First-principles data

| Formula | Symmetry | Case | Functional | d_min(F–Dy), q = 0 [Å] |
|---|---|---|---|---|
| Dy2O3 | Ia-3, #206 | fluorine in an interstitial position (F_i) | DFT (r2SCAN) | 2.32 |